First-principles data

DFT-HSE06 gives near-interface H interstitial in Si$_3$N$_4$/Si(111) (5.8 Å on the Si side of interface 1, coordinated by 2 Si at charge +1 and by 1 Si at charge -1) (remark: one site in one model) a net spin moment (charge state 0) of 1 μB, a length of the H atom's shortest bond, to Si (charge state 0) of 1.601 Å, an intrinsic atomic orbital (IAO) charge of the H atom (charge state 0) of -0.10 e and a largest Hirshfeld spin of one atom, on Si (charge state 0) of 0.24 μB.

transition-state theory on HSE06-D3(BJ)//r2SCAN+rVV10 gives the etch step (*O)2Si(OH)2 + HF(g) → (*O)2SiF(OH) + H2O(g) (HF replacing OH) on amorphous SiO$_2$ surface with 4.1 OH nm⁻² (initial Si site coordination: 4 O at 1.60/1.63/1.64/1.64 Å, A$_{cell}$ = 1.45 nm²) (remark: r2SCAN+rVV10 missed its lab check on barriers; one patch of a glass that a learned potential made; one site of one small amorphous model; the surface is metastable, as it has a lower form) a log10 of the rate constant of crossing the barrier in s⁻¹ (from the adsorbed state, 25 °C) of -5.9, a log10 of the rate constant of crossing the barrier in s⁻¹ (from the adsorbed state, 250 °C) of 1.8 and a log10 of the rate constant of crossing the barrier in s⁻¹ (from the adsorbed state, 600 °C) of 5.9.

DD-PBE0 on HSE06 geometries predicts that an Y-for-Hf substitution next to H in an interstitial position (Y$_{Hf}$–H$_{i}$) in monoclinic HfO$_2$ (P2$_1$/c) (charge -1, spin 1/2, about C1 symmetry, nucleus: Y with 7 O at 2.15 to 2.35 Å and 1 H at 2.73 Å, part of the defect, 4.23 Å from the atom with the most spin) (remark: hardly checked against measurements for such a metal; this charge is never the stable one; the isotropic part lacks core polarization) has an isotropic ⁸⁹Y hyperfine coupling a of 0.00 MHz and an axial ⁸⁹Y hyperfine coupling b (A∥ = a + 2b) of -0.03 MHz.

LAK on r2SCAN geometries gives a Ga atom (bonded to 5 O; 2.75 Å from the defect) at interstitial H (charge +1; as a hydroxyl; nearest metals Ga at 2.3 Å, Ga at 2.6 Å, Ga at 2.7 Å, Ga at 2.7 Å and Ga at 2.9 Å) in amorphous Ga2O3 (remark: such values missed their lab check; a learned potential made the glass) a quadrupole coupling C_Q of ⁷¹Ga of 18.4 MHz.

r2SCAN on HSE06 geometries gives an O-for-P substitution next to a Si-for-Ga substitution (O$_{P}$–Si$_{Ga}$) in GaP (charge -1, spin 1/2, about C1 symmetry, nucleus: Ga with 3 P at 2.42 to 2.57 Å and 1 Ga at 2.81 Å, with the most spin) (remark: this charge is never the stable one) a net spin on the atom (in its Voronoi cell) of 0.173 electrons.

rev-vdW-DF2 predicts that an ordered monolayer of the aminosilane C22H49NSi (O-H* + R-SiMe2(NMe2) → O-SiMe2R* + HNMe2, R = octadecyl) on Si(111), with one OH on each top Si atom (remark: this kind of calculation missed its lab check) has a packing density with the lowest energy per molecule (out of 2.23, 2.61 and 3.13) of 2.61 molecules/nm².

PBEsol at r2SCAN's lattice predicts that N on O's site next to Y on Zr's site in HfZrO4 (Pc) (polar orthorhombic phase, Hf and Zr in alternate (001) planes, charge 0, at a 3-fold site of O, C1 symmetry, local vibrational mode: the only one) (remark: its lab check passed, but had no case like this; may lie within the host's longitudinal optical band) has a harmonic wavenumber of 820 cm-1.

DFT-HSE06 predicts that a Cu-for-Al substitution (Cu$_{Al}$) in sapphire (Al$_2$O$_3$) (M$_{tot}$ = 2 μ_B at q = 0, M$_{tot}$ = 1 μ_B at q = -1) (remark: such energies were too low in their lab check) has a vertical emission energy if radiative (electron capture at charge 0) of 4.36 eV, a vertical photoionization energy (electron release from charge -1) of 6.65 eV, a vertical emission energy if radiative (hole capture at charge -1) of 1.46 eV and a vertical photoionization energy (hole release from charge 0) of 3.76 eV.